Calculated properties

| Formula | Space group | Functional | Calculated E_gap [eV] | measured |
|---|---|---|---|---|
| HfAg | P4/nmm | r²SCAN | 0.00 | - |
| chalcopyrite silver aluminium telluride | - | DD-RSH-CAM with spin-orbit coupling | 2.29 | band gap = 2.2 eV (chalcopyrite) |